Computed values

Within PET-OMat-S (machine-learned potential), Mg<sub>4</sub>Zr<sub>5</sub> [I4/mmm] is found to have an enthalpy of formation of 0.1 eV per atom. A two-dimensional crystal of ordered In<sub>0.75</sub>Ga<sub>0.25</sub>Se was studied in SevenNet-l3i5+D3(BJ) (machine-learned potential), where its enthalpy of formation equals -0.4 eV per atom. Within HSE06, MgBeZnTe<sub>3</sub> [P3m1] is found to have an enthalpy of formation of -0.7 eV per atom. Within LDA, a two-dimensional crystal of TiS<sub>5</sub> [Cmcm] (layer number N = 1) (remark: doubtful: it includes the strain energy of another functional's geometry) is found to have an enthalpy of formation of -0.9 eV per atom. BaHfAs<sub>2</sub> [R-3m] was studied in HSE06 (remark: doubtful: it includes the strain energy of another functional's geometry), where its enthalpy of formation equals -1.2 eV per atom. MnFe<sub>2</sub>Co<sub>3</sub> [Cmmm] was studied in PBEsol, where its enthalpy of formation equals 0.1 eV per atom. Within WC, Na<sub>2</sub>Pb<sub>2</sub>S<sub>3</sub> [C2/m] is found to have an enthalpy of formation of -0.7 eV per atom. SrAl<sub>2</sub>Ge<sub>2</sub>O<sub>8</sub> [P-3] was studied in HSE06, where its enthalpy of formation equals -2.6 eV per atom. Within r2SCAN, TaPt<sub>8</sub> [I4/mmm] is found to have an enthalpy of formation of -0.4 eV per atom. Within HSE06, TiCoAl [Cmcm] (remark: doubtful: it includes the strain energy of another functional's geometry) is found to have an enthalpy of formation of -0.4 eV per atom. Within PBEsol, LiFeTi<sub>2</sub>O<sub>6</sub> [R3] (remark: not the ground state) is found to have an enthalpy of formation of -2.5 eV per atom. Within PET-OMat-S (machine-learned potential), Ru<sub>4</sub>Al<sub>3</sub>Ge<sub>3</sub> [Cmmm] is found to have an enthalpy of formation of -0.4 eV per atom.